First-principles data

DFT (r2SCAN) run on KBaYB6O12 (R3) finished: mean Bader charge (K) = 0.89 e, mean Bader charge (Ba) = 1.70 e, mean Bader charge (Y) = 2.33 e, mean Bader charge (B) = 2.42 e, mean Bader charge (O) = -1.62 e
DFT (r2SCAN) run on NiCu6 (R-3m, No. 166) finished: mean Bader charge (Ni) = -0.07 e, mean Bader charge (Cu) = 0.01 e
r2SCAN+U run on Cu3Co3Te2O12 (I213, No. 199) finished: mean Bader charge (Cu) = 1.27 e, mean Bader charge (Co) = 1.43 e, mean Bader charge (Te) = 3.39 e, mean Bader charge (O) = -1.24 e
r2SCAN+rVV10 run on C24H40N2Si2 (P-1) finished: mean Bader charge (N) = -1.30 e, mean Bader charge (H) = 0.02 e, mean Bader charge (Si) = 2.89 e, mean Bader charge (C) = -0.16 e
r2SCAN+U run on InV2O5 (Cmcm) finished: mean Bader charge (In) = 1.97 e, mean Bader charge (V) = 2.09 e, mean Bader charge (O) = -1.23 e
DFT (r2SCAN) run on W2Ru3Ga (P4/mmm, No. 123) finished: mean Bader charge (W) = 0.71 e, mean Bader charge (Ru) = -0.63 e, mean Bader charge (Ga) = 0.47 e
r2SCAN+rVV10 run on Ca3GaAs3 (Cmce, No. 64) finished: mean Bader charge (Ca) = 1.44 e, mean Bader charge (Ga) = 0.47 e, mean Bader charge (As) = -1.60 e
r2SCAN+rVV10 run on C9H11N3O3S2 (P-1) finished: mean Bader charge (C) = 0.20 e, mean Bader charge (H) = 0.16 e, mean Bader charge (O) = -1.37 e, mean Bader charge (N) = -1.36 e, mean Bader charge (S) = 2.34 e
DFT (r2SCAN) run on Pt8Cu2Al (C2/m, No. 12) finished: mean Bader charge (Pt) = -0.38 e, mean Bader charge (Cu) = 0.42 e, mean Bader charge (Al) = 2.23 e
DFT (r2SCAN) run on Ba8RhIn2 (C2/m, No. 12) finished: mean Bader charge (Ba) = 0.83 e, mean Bader charge (Rh) = -2.28 e, mean Bader charge (In) = -2.19 e
DFT (r2SCAN) run on Fe5Zn2B2 (Cmce, No. 64) finished: mean Bader charge (Fe) = 0.30 e, mean Bader charge (Zn) = -0.08 e, mean Bader charge (B) = -0.68 e
DFT (r2SCAN) run on Sr4MgFe2O6S2 (P-4m2) finished: mean Bader charge (Sr) = 1.58 e, mean Bader charge (Mg) = 1.66 e, mean Bader charge (Fe) = 1.71 e, mean Bader charge (O) = -1.36 e, mean Bader charge (S) = -1.60 e
DFT (r2SCAN) run on Sc3Ni2 (P-3m1, No. 164) finished: mean Bader charge (Sc) = 1.39 e, mean Bader charge (Ni) = -2.08 e
r2SCAN+rVV10 run on Y6AsTe3Se2 (C2/m, No. 12) finished: mean Bader charge (Y) = 1.67 e, mean Bader charge (As) = -2.18 e, mean Bader charge (Te) = -1.47 e, mean Bader charge (Se) = -1.72 e
DFT (r2SCAN) run on NbCoZn (P-62m, No. 189) finished: mean Bader charge (Nb) = 1.04 e, mean Bader charge (Co) = -0.82 e, mean Bader charge (Zn) = -0.22 e
r2SCAN+rVV10 run on Cs3RuBr7 (P4/mbm, No. 127) finished: mean Bader charge (Cs) = 0.86 e, mean Bader charge (Ru) = 1.12 e, mean Bader charge (Br) = -0.53 e
DFT (r2SCAN) run on BaSr2O3 (P-3m1, No. 164) finished: mean Bader charge (Ba) = 1.46 e, mean Bader charge (Sr) = 1.54 e, mean Bader charge (O) = -1.51 e
r2SCAN+rVV10 run on La2HCl3 (C2/m, No. 12) finished: mean Bader charge (La) = 1.58 e, mean Bader charge (H) = -0.83 e, mean Bader charge (Cl) = -0.77 e
DFT (r2SCAN) run on LaMg2Ag2In2 (R-3m) finished: mean Bader charge (La) = 1.44 e, mean Bader charge (Mg) = 1.47 e, mean Bader charge (Ag) = -1.17 e, mean Bader charge (In) = -1.02 e
DFT (r2SCAN) run on Ca2YAg3 (Cmmm, No. 65) finished: mean Bader charge (Ca) = 1.34 e, mean Bader charge (Y) = 1.58 e, mean Bader charge (Ag) = -1.42 e
DFT (r2SCAN) run on Ba2ZnNbO6 (Fm-3m) finished: mean Bader charge (Ba) = 1.60 e, mean Bader charge (Zn) = 1.44 e, mean Bader charge (Nb) = 2.78 e, mean Bader charge (O) = -1.24 e
r2SCAN+rVV10 run on KCeSeS (R3m, No. 160) finished: mean Bader charge (K) = 0.81 e, mean Bader charge (Ce) = 1.84 e, mean Bader charge (Se) = -1.30 e, mean Bader charge (S) = -1.35 e
DFT (r2SCAN) run on In2O(TeO3)2 (C2/c, No. 15) finished: mean Bader charge (In) = 2.00 e, mean Bader charge (Te) = 2.35 e, mean Bader charge (O) = -1.24 e
DFT (r2SCAN) run on Ta4AlB (P4/mcc, No. 124) finished: mean Bader charge (Ta) = 0.47 e, mean Bader charge (B) = -1.56 e